## monoclinic HfO2 (P21/c), C on Hf's site, charge -4, C relaxed off the site, like an interstitial beside a vacancy
r2SCAN meta-GGA results
2nd shortest C–Hf distance, counting neighbors of C and of its unrelaxed position: 2.20 Å
longitudinal force constant between C and the 2nd nearest of the Hf atoms neighboring it or its starting site: 10.3 eV/Å²
3rd shortest C–O distance, counting neighbors of C and of its unrelaxed position: 2.91 Å
k_stretch(C–O) for the 3rd closest O to C among those adjacent to it or to its initial site: 1.8 eV/Å²
C–O distance (4th nearest O among the neighbors of C and of its original site): 3.22 Å
stretching constant k(C–O) for the 4th nearest O among atoms neighboring C or its starting site: -0.6 eV/Å²